Calculated properties

Rb2Mg2SbBi in P4mm; PBE+D3(BJ); calculated widest gap near the Fermi level 0.706 eV; calculated gap between filled and empty levels 0.706 eV
tetragonal Ni2CoS4 in I4_1/amd, neutral native Co interstitial (Co_i), 28-atom host supercell; DFT-LDA; density of states within about 0.4 eV of the Fermi level 0.523 states/eV per atom
Sr2ZnWO6 in P21/c, (010) surface, 11.2 Å film; r2SCAN meta-GGA; electron affinity 3.76 eV
BaCd2Sb2 in P-3m1, neutral H interstitial, 30-atom cell; DFT (PBEsol); largest shift of a host atom 0.242 Å
monoclinic GeSi3 in C2, Sb-on-Ge substitution (Sb_Ge), doped with 25% antimony; LAK; density of states within about 0.4 eV of the Fermi level 0.203 states/eV per atom
MoSSe, P-on-S substitution (P_S) in a sheet, +1% in-plane biaxial strain, 1 in 12 substituted; HSE06 hybrid DFT (remark: doubtful); ionization energy 5.73 eV
orthorhombic Cd3ZnP8 in C222; PBE+D3 (remark: doubtful); hole mass (harmonic mean over directions) 0.566 m_e
alpha-CsCl in Pm-3m, (110) surface, 8.4 Å film; HSE06 hybrid DFT; ionization energy 6.30 eV; vs expt.: CsCl (Pm-3m): ionisation energy 7.71 eV (photoelectric threshold)
rhombohedral SiGe in R-3m, Sn-on-Ge substitution (Sn_Ge) (next to 4 Ge), 1/16 substitution; PBE0@PBE; calculated widest gap near the Fermi level 1.450 eV; calculated gap between filled and empty levels 1.450 eV; vs expt.: Si0.5Ge0.5 (alloy, amorphous): optical gap 1.43 eV (film, hydrogenated a-Si,Ge:H, about 50 at.% Ge, magnetron sputtered, Tauc plot)
K4HgP2 in R-3m, neutral P vacancy, 28-atom cell; DFT (PBE); mean outward shift of the defect site's first shell of neighbours -0.342 Å; largest shift of a host atom 0.342 Å
trigonal K2TeO3 in P-3; r2SCAN meta-GGA; formation energy -1.68 eV per atom
monoclinic Zr4HfC2N3 in Cm, P-on-C substitution (P_C) (next to 2 Hf and 4 Zr), 1/6 substitution; DFT (PBEsol); density of states within about 0.4 eV of the Fermi level 0.263 states/eV per atom
D023 HfAl3 in I4/mmm, (100) surface, 9.8 Å film; r2SCAN meta-GGA (remark: doubtful: it includes the strain energy of another functional's geometry); surface energy 1.80 J/m²
orthorhombic AlInCu2O4 in Pnnm; DFT (PBE) (remark: doubtful); hole mass (harmonic mean over directions) 3.218 m_e
vacancy-ordered double perovskite Rb2SnBr6 in Fm-3m; DFT-LDA; volume 30.6 Å³ per atom
InGa3Al4N8 in P1; DFT (PBE); mean distance from In to its 4 nearest neighbours 2.115 Å